Simulation summary

* Nd(OH)₂F (space group P2₁/m): the Bethe-Salpeter equation (on r²SCAN's bands) BSE binding energy of the lowest singlet exciton 0.897 eV, energy offset ΔE of the lowest optically bright exciton from the lowest singlet state 0.000 meV, energy difference ΔE between the first non-dark singlet state and the lowest singlet state 0.000 meV, total oscillator strength density of the lowest-lying bright exciton 1.35 per nm³, oscillator strength f of the lowest-energy bright exciton, maximized over light polarization 4.1 per nm³, exciton singlet–triplet splitting 145.0 meV
* Zr3SnO8 (space group Pmmm): the Bethe-Salpeter equation (on r²SCAN's bands) BSE binding energy of the lowest singlet exciton 0.303 eV, energy difference ΔE between the first non-dark singlet state and the lowest singlet state 298 meV
* BaPtP₂O₇ (space group C2/c): the Bethe-Salpeter equation (on r²SCAN's bands) BSE binding energy of the lowest singlet exciton 2.470 eV, energy offset ΔE of the lowest optically bright exciton from the lowest singlet state 1905 meV, energy difference ΔE between the first non-dark singlet state and the lowest singlet state 1905 meV, total oscillator strength density of the lowest-lying bright exciton 0.38 per nm³, oscillator strength f of the lowest-energy bright exciton, maximized over light polarization 1.1 per nm³, exciton singlet–triplet splitting 803.1 meV
* (B₃P₄H₁₆)(BF₄) (space group P1): the Bethe-Salpeter equation (on r²SCAN's bands) BSE binding energy of the lowest singlet exciton 1.558 eV, energy offset ΔE of the lowest optically bright exciton from the lowest singlet state 0.000 meV, energy difference ΔE between the first non-dark singlet state and the lowest singlet state 0.000 meV, total oscillator strength density of the lowest-lying bright exciton 3.99 per nm³, oscillator strength f of the lowest-energy bright exciton, maximized over light polarization 12.0 per nm³, exciton singlet–triplet splitting 680.8 meV